Computed values

Sr2CaTaO6 in P21/c, #14 | DFT-r2SCAN | net magnetization: 0.081 T | spin polarization P at the Fermi energy: -100 %